Calculated properties

With GGA-PBE, we obtain for MoN (P63/mmc) a lattice constant a of 2.858 Å and a lattice constant c of 11.39 Å.

In experiments on HfO2 (Fm-3m), a = 5.11 Å (cubic) and the density is 10.3 g/cm³ (fluorite, high-temperature phase). With GGA-PBE, we obtain for cubic HfO2 (Fm-3m) a lattice constant a of 5.072 Å, a density of 10.71 g/cm³, a mean distance to the nearest neighbour of 2.196 Å and a mean distance from Hf to its 8 nearest neighbours of 2.196 Å.